Crystal  Space group  System  Theory  Direction-averaged hole mass m_h (harmonic mean) [m0]  Hill-averaged shear modulus G_H [GPa]  Modulus of elasticity (Hill average) [GPa]  Elastic tensor component C11 [GPa]  Elastic tensor component C12 [GPa]  Elastic tensor component C13 [GPa]
NaLiAl2O4  R-3m  1 + 1 superlattice  PBEsol  2.071  103.3  250.5  366.0  92.91  38.36